Computed values

crystal & symmetry & case & theory & remark & result & lab value \\
\hline
CaAlF6 & Fm-3m & uniaxial strain ε = -0.75% along [111] & vdW-DF-cx & without LO-TO splitting & highest zone-center phonon 587 cm⁻¹ & - \\
L12 Fe3Pt & - & biaxially strained by -1.5% in the (111) plane & PBEsol & - & magnetic moment 1.95 μB per atom & unstrained Fe3Pt (Cu3Au type, Pm-3m): saturation moment per atom = 2.24 μB (0 K, ordered state) \\
La2MoWN6 & Pm & - & PBEsol & - & volume 12.7 Å³ per atom & - \\
In5GaP5As & P3m1 & +2% biaxial strain in the (11-20) plane & r²SCAN & without LO-TO splitting & highest zone-center phonon 347 cm⁻¹ & - \\
W4Ag & I4/mmm & - & BEEF-vdW & - & formation energy 0.50 eV per atom & - \\
AgZrPd2 & P4/mmm & - & LDA+SOC & - & computed band gap 0.00 eV & - \\
SrCoS2O8 & C2/m & using the BaCoS2O8 cell parameters & HSE06 & - & lowest optical phonon at the zone centre (negative if imaginary) -36.42 cm⁻¹ & - \\
AlGaO3 & Cmc2_1 & - & SevenNet-l3i5+D3(BJ) (machine-learned potential) & - & formation energy -2.40 eV per atom & - \\
ordered Ba2.5Ca1.5Cd & P1 & - & HISS & - & computed band gap 0.00 eV & - \\
PbMg3SSe3 & Pmm2 & - & OFR2 & - & volume 27.3 Å³ per atom & - \\
Ag2Pt5Cu & I4/mmm & - & LDA (VWN) & - & computed band gap 0.00 eV & - \\
Au2ZnSnS4 & I-42m & - & N12-SX & - & computed smallest direct gap 0.350 eV; hole mass (harmonic mean over directions) 0.175 m_e & - \\
ordered In0.25Ga0.75Sb & Pmm2 & - & PBEsol & - & bulk modulus 49 GPa & - \\
SnC2N2Te2 & P-1 & - & MGGAC & - & computed band gap 2.10 eV & - \\
TiNb6In & Pm-3 & - & r²SCAN & - & density 8.154 g/cm³; mean distance to the nearest neighbour 2.661 Å; lattice constant a 5.273 Å; mean distance from the Ti site to its 12 nearest neighbours 2.932 Å & - \\
WRu2Zn & Fm-3m & - & r²SCAN & - & formation energy -0.18 eV per atom & - \\
Al4NAs3 & Amm2 & +3% biaxial strain in the (010) plane & r²SCAN & - & volume 20.0 Å³ per atom & - \\
Li2LaInTe4 & P2/m & - & mTASK & - & hole mass (harmonic mean over directions) 0.534 m_e & - \\
K2Be2PAs & P-6m2 & - & HSE06 & - & computed band gap 1.62 eV & - \\
Ag3AuTe2 & R32 & - & PBEsol & - & highest zone-centre vibration of the computed cell 186.6 cm⁻¹ & - \\
Cd2Zn3S2Te3 & R3m & +2.4% biaxial strain in the (0001) plane, other dimensions held & HSE06 & - & lowest optical phonon at the zone centre (negative if imaginary) 27.71 cm⁻¹ & - \\
PbClI & P3m1 & - & HSE06+BSE & - & refractive index at 589 nm with excitons 2.633 & - \\
LiTaRuGe & F-43m & - & r²SCAN & - & electron effective mass 0.38 electron masses & - \\
Mg4InNbO8 & F-43m & - & HSE06 & - & computed band gap 4.79 eV & - \\